Simulation summary

Formula  Space group  Method  Remark  Magnetization M [Bohr magnetons per atom]
DyCu4Al8  I4/mmm, No. 139  r²SCAN  4f moments left out  0.0
Nb5Ga2Sb  I4/mcm  r²SCAN  -  0.0
GdB  R-3m, No. 166  r2SCAN+rVV10  -  3.9
LaPdPt3B  P6/mmm, No. 191  r²SCAN  -  0.0
Zn2MnTa2O8  C2/c, No. 15  r2SCAN+U  -  0.0
Ba4Nb2O9  P-6  r²SCAN  -  0.0
Fe7Ti3O15  Cc, No. 9  r2SCAN+U  -  0.0
TiSnO4  I4_1md, No. 109  r²SCAN  -  0.0